Compound; System; Functional; Remark; Result
amorphous In-Ga-Zn oxide (In:Ga:Zn = 1:1:2); hydroxyl's O at interstitial H (charge +1); r²SCAN with half a core hole; "such values missed their lab check; a learned potential made the glass; some sites include a lasting rearrangement of the glass"; "intensity-weighted mean energy of the O K-edge absorption from 528 to 548 eV, averaged over the 4 sites bonded to 2 indium and 1 zinc atoms, with 1 eV broadening and calibration to the measured peak of ZnO 539.74 eV; intensity-weighted mean energy of the O K-edge absorption from 528 to 548 eV, averaged over the 3 sites bonded to 1 indium and 2 zinc atoms, with 1 eV broadening and calibration to the measured peak of ZnO 539.99 eV; mean change in the oxygen K-edge X-ray absorption onset energy of the same atom on introducing the defect (16 sites) 2.15 eV; defect-induced shift of the O K-edge XAS onset for the same atom (lowest of 16 sites) 1.71 eV; ΔE_onset (O K-edge XAS, same atom with defect minus without, max over 16 sites) 2.54 eV; variability (1 SD) of the O K-edge absorption threshold shift across 16 sites 0.24 eV"
amorphous In-Zn oxide (In:Zn = 1:1); O atom (of those within 4 Å) whose 1s level changes most at an O vacancy (charge 0); r²SCAN with half a core hole; "such values missed their lab check; a learned potential made the glass; some sites may ionize in a larger cell; some sites aren't minima in HSE06; some sites include a lasting rearrangement of the glass"; "intensity-weighted mean energy of O K-edge absorption in the 528–548 eV range, averaged over 15 sites, with spectra broadened by 1 eV and calibrated to the measured peak of ZnO 538.41 eV; spectral centre of mass of the O K-edge absorption (528 to 548 eV, 1 eV smearing, calibrated using the measured peak of ZnO, minimum among 15 sites) 538.02 eV; centre of gravity of the oxygen K-edge X-ray absorption from 528 to 548 eV, with 1 eV broadening and the energy scale set by the measured ZnO peak, largest of 15 site values 538.97 eV; site-to-site variation (1σ) in the O K-edge XAS centroid energy across 15 sites 0.25 eV; intensity-weighted mean energy of the O K-edge absorption from 528 to 548 eV, averaged over the 5 sites bonded to 2 indium and 2 zinc atoms, with 1 eV broadening and calibration to the measured peak of ZnO 538.42 eV; intensity-weighted mean energy of the O K-edge absorption from 528 to 548 eV, averaged over the 5 sites bonded to 1 indium and 3 zinc atoms, with 1 eV broadening and calibration to the measured peak of ZnO 538.57 eV"
a-InGaZnO (In:Ga:Zn = 3:1:1); O atom (of those within 4 Å) whose 1s level changes most at an O vacancy (charge 0); LAK with a full core hole on r²SCAN geometries; "such values missed their lab check; a learned potential made the glass; some sites may ionize in a larger cell; some sites include a lasting rearrangement of the glass"; "intensity-weighted mean energy of O K-edge absorption in the 528–548 eV range, averaged over 16 sites, with spectra broadened by 1 eV and calibrated to the measured peak of ZnO 538.40 eV; spectral centre of mass of the O K-edge absorption (528 to 548 eV, 1 eV smearing, calibrated using the measured peak of ZnO, minimum among 16 sites) 537.97 eV; centre of gravity of the oxygen K-edge X-ray absorption from 528 to 548 eV, with 1 eV broadening and the energy scale set by the measured ZnO peak, largest of 16 site values 538.67 eV; site-to-site variation (1σ) in the O K-edge XAS centroid energy across 16 sites 0.22 eV; centroid of the O K-edge X-ray absorption spectrum between 528 and 548 eV, broadened by 1 eV, aligned to the experimental peak of ZnO and averaged over the 3 sites where O is coordinated by 3 In 538.43 eV; intensity-weighted mean energy of the O K-edge absorption from 528 to 548 eV, averaged over the 3 sites bonded to 3 indium and 1 gallium atoms, with 1 eV broadening and calibration to the measured peak of ZnO 538.15 eV"
melt-quenched amorphous InGaZnO₄ (quench rate 270 K/ps); random O atom, no defects; r²SCAN with half a core hole; "such values missed their lab check; a learned potential made the glass"; "intensity-weighted mean energy of the O K-edge absorption from 528 to 548 eV, averaged over the 3 sites bonded to 1 indium and 2 zinc atoms, with 1 eV broadening and calibration to the measured peak of ZnO 538.74 eV; intensity-weighted mean energy of the O K-edge absorption from 528 to 548 eV, averaged over the 3 sites bonded to 1 indium and 3 zinc atoms, with 1 eV broadening and calibration to the measured peak of ZnO 538.78 eV"
amorphous In₂O₃ (a-In₂O₃); O atom (of those within 4 Å) whose 1s level changes most at an O vacancy (charge +2); LAK with a full core hole on r²SCAN geometries; "such values missed their lab check; a learned potential made the glass; some sites aren't minima in HSE06; some sites include a lasting rearrangement of the glass"; "intensity-weighted mean energy of O K-edge absorption in the 528–548 eV range, averaged over 16 sites, with spectra broadened by 1 eV and calibrated to the measured peak of ZnO 538.12 eV; spectral centre of mass of the O K-edge absorption (528 to 548 eV, 1 eV smearing, calibrated using the measured peak of ZnO, minimum among 16 sites) 537.77 eV; centre of gravity of the oxygen K-edge X-ray absorption from 528 to 548 eV, with 1 eV broadening and the energy scale set by the measured ZnO peak, largest of 16 site values 538.44 eV; site-to-site variation (1σ) in the O K-edge XAS centroid energy across 16 sites 0.18 eV; centroid of the O K-edge X-ray absorption spectrum between 528 and 548 eV, broadened by 1 eV, aligned to the experimental peak of ZnO and averaged over the 9 sites where O is coordinated by 3 In 538.18 eV; centroid of the O K-edge X-ray absorption spectrum between 528 and 548 eV, broadened by 1 eV, aligned to the experimental peak of ZnO and averaged over the 7 sites where O is coordinated by 4 In 538.04 eV"
a-InGaZnO (In:Ga:Zn = 3:1:2); random O atom, no defects; LAK with a full core hole on r²SCAN geometries; "such values missed their lab check; a learned potential made the glass"; "intensity-weighted mean energy of O K-edge absorption in the 528–548 eV range, averaged over 32 sites, with spectra broadened by 1 eV and calibrated to the measured peak of ZnO 538.40 eV; spectral centre of mass of the O K-edge absorption (528 to 548 eV, 1 eV smearing, calibrated using the measured peak of ZnO, minimum among 32 sites) 538.06 eV; centre of gravity of the oxygen K-edge X-ray absorption from 528 to 548 eV, with 1 eV broadening and the energy scale set by the measured ZnO peak, largest of 32 site values 538.98 eV; site-to-site variation (1σ) in the O K-edge XAS centroid energy across 32 sites 0.22 eV; centroid of the O K-edge X-ray absorption spectrum between 528 and 548 eV, broadened by 1 eV, aligned to the experimental peak of ZnO and averaged over the 4 sites where O is coordinated by 3 In 538.37 eV; intensity-weighted mean energy of the O K-edge absorption from 528 to 548 eV, averaged over the 8 sites bonded to 3 indium and 1 zinc atoms, with 1 eV broadening and calibration to the measured peak of ZnO 538.31 eV"
a-InGaZnO (In:Ga:Zn = 2:1:2); hydroxyl's O at interstitial H (charge +1); r²SCAN with a full core hole; "such values missed their lab check; a learned potential made the glass; some sites aren't minima in HSE06; some sites include a lasting rearrangement of the glass"; "intensity-weighted mean energy of O K-edge absorption in the 528–548 eV range, averaged over 14 sites, with spectra broadened by 1 eV and calibrated to the measured peak of ZnO 539.37 eV; spectral centre of mass of the O K-edge absorption (528 to 548 eV, 1 eV smearing, calibrated using the measured peak of ZnO, minimum among 14 sites) 539.00 eV; centre of gravity of the oxygen K-edge X-ray absorption from 528 to 548 eV, with 1 eV broadening and the energy scale set by the measured ZnO peak, largest of 14 site values 539.88 eV; site-to-site variation (1σ) in the O K-edge XAS centroid energy across 14 sites 0.29 eV; intensity-weighted mean energy of the O K-edge absorption from 528 to 548 eV, averaged over the 3 sites bonded to 2 indium and 1 zinc atoms, with 1 eV broadening and calibration to the measured peak of ZnO 539.43 eV; intensity-weighted mean energy of the O K-edge absorption from 528 to 548 eV, averaged over the 3 sites bonded to 1 indium and 1 zinc atoms, with 1 eV broadening and calibration to the measured peak of ZnO 539.42 eV"
a-InGaZnO (In:Ga:Zn = 4:2:3); O atom (of those within 4 Å) whose 1s level changes most at an O vacancy (charge 0); LAK with a full core hole on r²SCAN geometries; "such values missed their lab check; a learned potential made the glass; some sites may ionize in a larger cell; some sites include a lasting rearrangement of the glass"; "centre of gravity of the oxygen K-edge X-ray absorption from 528 to 548 eV, with 1 eV broadening and the energy scale set by the measured ZnO peak, largest of 15 site values 538.96 eV; site-to-site variation (1σ) in the O K-edge XAS centroid energy across 15 sites 0.25 eV; mean change in the oxygen K-edge X-ray absorption onset energy of the same atom on introducing the defect (15 sites) -0.32 eV; defect-induced shift of the O K-edge XAS onset for the same atom (lowest of 15 sites) -1.00 eV; ΔE_onset (O K-edge XAS, same atom with defect minus without, max over 15 sites) 0.17 eV; variability (1 SD) of the O K-edge absorption threshold shift across 15 sites 0.27 eV"